compound	space group	case	functional	remark	direction-averaged hole mass m_h (harmonic mean) [m_e]
hexagonal BiTeCl	P6_3mc	nanosheet, 1 monolayer	PBE+D3(BJ)	-	0.441
tetragonal AuI	P4_2/ncm	-	rVV10	-	0.485
tetragonal Ba4HfTiZr2O12	I4/mmm	-	r2SCAN meta-GGA	doubtful	1.260
Ga2Al4As3Sb3	Pm	-	PBE+D3(BJ)	-	0.134